r²SCAN+rVV10 gives the etch step CH3F(g) → CH3 (on 1 O) + F (on 2 Hf) (CH3F breaking its C-F bond) on pristine monoclinic HfO<sub>2</sub>(001) (1.06 nm² slab cell) (remark: the surface is metastable, as it has a lower form) a zero-point energy contribution to the activation energy from the adsorbed state of -0.08 eV, a zero-point energy correction to the transition-state energy, relative to the separated reactants of -0.02 eV, a ZPE contribution to the adsorption energy of the unreacted adsorbed state of 0.06 eV and a difference in zero-point vibrational energy between the product and the separated reactants of 0.06 eV.

transition-state theory on optB88-vdW//r²SCAN+rVV10 predicts that the reaction O-H* + Hf(NEtMe)4 → O-Hf(NEtMe)3* + HNEtMe (Hf(NEtMe)4 = tetrakis(ethylmethylamido)hafnium) on model SiOCH: methylated a-SiO<sub>2</sub>, 2.8 Si-CH<sub>3</sub> nm⁻², 1.4 OH nm⁻² (A = 1.45 nm², P = 10 Pa) (remark: r2SCAN+rVV10 missed its lab check on sticking probabilities; an upper limit; no saddle was found; one patch of a glass that a learned potential made; the slab may have a lower form) has a log10 of the fraction of impinging molecules that react at 250 °C of 0.0.

r²SCAN molecular dynamics predicts that the recoil ejection of SiCl3 from the surface of clean Si(100)-p(2×2) buckled-dimer surface after addition of 10.2 Cl atoms per nm² (T = 0 K, supercell area 1.18 nm², one trajectory following a 3.347 eV outward normal recoil of the whole SiCl<sub>3</sub> species, with its Si atom 1.03 Å deeper than the topmost atom and 1 Si–Si bond to the surface) has a potential energy change ΔV at 23.68 fs along the trajectory of 0.50 eV, a potential energy change ΔV at 55.48 fs along the trajectory of 1.49 eV, a potential energy change ΔV at 91.25 fs along the trajectory of 2.32 eV and a potential energy change ΔV at 158.82 fs along the trajectory of 2.80 eV.

transition-state theory on optB88-vdW//r²SCAN+rVV10 (no better than guessing on published processes) predicts that the initial uptake of RuO4 after the inhibitor pyridine (100 Pa; a layer with a one-molecule gap in each cell wherever it stays) on bare Cu(111) versus methylated amorphous SiO2 (a model of SiOCH), with 2.8 Si-CH3 and 1.4 OH per nm² (precursor at 10 Pa) (remark: r2SCAN+rVV10 missed its lab check on sticking probabilities; first steps on ideal surfaces, not a film's selectivity; one patch of a glass that a learned potential made; the slab may have a lower form; this approach missed its lab check on selectivity; uptake on Cu(111) is rough; uptake on SiOCH may be too low) has a base-10 logarithm of the uptake rate on Cu(111) relative to SiOCH at 150 °C of 12.0, a base-10 logarithm of the uptake rate on Cu(111) relative to SiOCH at 250 °C of 10.5 and a base-10 logarithm of the uptake rate on Cu(111) relative to SiOCH at 350 °C of 9.5.

hybrid DFT (HSE06) predicts that the Mo<sub>Zr</sub> defect in m-zirconium(IV) oxide (total magnetic moment 0 μB for q = +2 and 1 μB for q = +1) (remark: such barriers missed their lab check, and real ones can be far lower) has an electron capture barrier E<sub>b</sub> (classical, CCD, initial charge state q = +2) of 1.19 eV and a Marcus electron-capture barrier, q = +2 of 1.33 eV.

RPBE//rev-vdW-DF2 gives the reaction CCC* → C2* + C* on Mo(321) (remark: not checked against measurements) a reaction energy E<sub>rxn</sub>, non-interacting separate adsorbates of -0.48 eV.

rev-vdW-DF2 with HSE06 band edges gives the Cr<sub>i</sub> defect in rhombohedral barium metatitanate (space group R3m, #160) (each chemical potential set to the energy per atom of the pure element) (remark: a lower state may be missing; not checked against measurements) an E<sub>form</sub> (E<sub>F</sub> at midgap) of 1.76 eV and a most stable charge state with the Fermi level at midgap of 2 e.

DFT-PBEsol gives the Cr<sub>i</sub> defect in 3C-carborundum (space group F-43m, #216) (ground-state configuration along the migration path) (remark: not checked against measurements) an elastic dipole P at charge +1, Fermi level at the valence band maximum, with P<sub>ij</sub> = P δ<sub>ij</sub> (positive for expansion of the host) of 16.1 eV.

HSE06 on r²SCAN geometries gives an O atom (bonded to 3 In and 1 Ga; 3.85 Å from the defect) at an O vacancy holding one H (charge +1; as H on metal; the missing O was bonded to 2 In and 1 Ga; nearest metals Ga at 1.9 Å, In at 2.0 Å, In at 2.1 Å, Ga at 3.4 Å and In at 3.6 Å) in non-crystalline In-Ga oxide of metal composition In:Ga = 2:1 (remark: such values missed their lab check; a learned potential made the glass) a ¹⁷O quadrupole coupling C_Q (eQV_zz/h) of -1.72 MHz.

r²SCAN+rVV10 predicts that the reaction Si-O + H2O → Si-OH + H-O of one molecule with one Si-O bond in SiOCN (amorphous, 11 at% H, model formula Si<sub>40</sub>O<sub>40</sub>N<sub>18</sub>C<sub>10</sub>H<sub>14</sub>) (at one 1.67 Å bond picked for a low product, with the attacked Si bonded to 3 O and 1 C, and the leaving O to 2 Si at an angle of 172° to the bond, in the product) (remark: the glass is a bond-switching model) has a Bader charge on the attacked Si atom of 3.10 e, a Bader charge of the leaving oxygen of -1.49 e, a net Bader charge on the reacting molecule's O of -1.49 e and a Bader charge on the transferred H atom of 0.68 e.

PBEsol (partly with r²SCAN force constants) + T-matrix and Boltzmann transport gives the Ti<sub>Ga</sub> defect in monoclinic gallium sesquioxide (Ga_oct site, charge state +1, n<sub>def</sub> = 1 × 10²⁰ cm⁻³, scattering by free carriers not included) (remark: the same calculation in r2SCAN missed its lab check on dopants that give free carriers; the defect's scattering is probably a little low; the change in the bonds probably reaches beyond the atoms calculated; the longest shear waves are probably too slow) a mode-averaged phonon-defect scattering rate at 1 THz with only the interatomic force constants (IFCs) perturbed of 0.076 ns⁻¹.

ωB97M-V/C-PCM//B3LYP-D4 gives aqueous-phase rupture of the Si–O linkage by H2O in titanium silicate modeled as the cluster Si(OH)<sub>3</sub>-OTi(OH)<sub>3</sub> (3 additional explicit water molecules, pure water, associative mechanism) (remark: this method missed its lab check; includes the metal's uptake of water; the metal may hold too few waters; forms with a further bridge, which can be much lower, were left out) a relative Gibbs energy of the pre-reactive complex (25 °C, separated reactants as zero) of 1.9 kJ mol⁻¹, a free energy ΔG of the reaction intermediate referenced to infinitely separated reactants (adduct, 25 °C) of 68.3 kJ mol⁻¹ and a relative Gibbs energy of the post-reaction complex (25 °C, separated reactants as zero) of 23.6 kJ mol⁻¹.

DFT (r2SCAN) gives monoclinic P21/c Hf<sub>0.5</sub>Zr<sub>0.5</sub>O<sub>2</sub> with 6.25% cation-site Mg doping and 3.12% of O sites vacant for charge compensation (-2% biaxial strain relative to the polar phase's (001) plane, lowest-energy orientation for this phase, one Hf<sub>15</sub>Zr<sub>15</sub>Mg<sub>2</sub>O<sub>62</sub> SQS cell) (remark: not checked against measurements) a pseudocubic lattice parameter, shortest axis of 4.955 Å, a b<sub>pc</sub> (a<sub>pc</sub> ≤ b<sub>pc</sub> ≤ c<sub>pc</sub>) of 5.132 Å and a largest pseudocubic lattice parameter of 5.380 Å.

HISS gives an interstitial N2 molecule in amorphous In-Ga oxide (In:Ga = 1:1) (at a site beside a void where it rests at charge 0 as an N2 molecule, with N bonded to no metal, and N bonded to no metal, Fermi level at the conduction band minimum, against N2 gas) (remark: a learned potential made the glass; not checked against measurements; without dispersion; one site in one model) a defect formation energy, q = 0 of 1.29 eV.

DD-PBE0 on HSE06 geometries gives interstitial O next to interstitial O in α-Al2O3 (space group R-3c) (charge +1, spin 1/2, about C1 symmetry, nucleus: Al with 6 O at 1.77 to 1.98 Å, 1.77 Å from the atom with the most spin) a quadrupole coupling constant C<sub>Q</sub>(²⁷Al) of -12.0 MHz and a net spin within the atom's Voronoi cell of -0.005 electrons.

LAK on r²SCAN geometries gives an O atom (bonded to 1 In, 1 Ga and 1 Zn at 1.84 to 2.13 Å) in amorphous InGaZnO<sub>4</sub> quenched at 3 K/ps (quenched, defect-free, sample ID 4) (remark: such values missed their lab check; a learned potential made the glass; the sign means little, as η is near 1) a ¹⁷O quadrupole coupling C_Q (eQV_zz/h) of -4.17 MHz.